[r2SCAN+rVV10] one H2 molecule on free-standing graphene with a divacancy rebuilt as three pentagons and three heptagons, in its physisorption well (remark: the molecule can also react with the sheet): maximum displacement of the membrane atoms = 0.00 Å, total magnetic moment = 0.00 Bohr magnetons
[r2SCAN+rVV10] one Cl2 molecule on free-standing monolayer h-BN with a triangular 16-atom hole (ten B and six N) whose 12 rim atoms are replaced by O, the relaxed defect's two sides differ, and one is called the upper, in its physisorption well on the way in from above: maximum displacement of the membrane atoms = 0.04 Å, total magnetic moment = 0.00 Bohr magnetons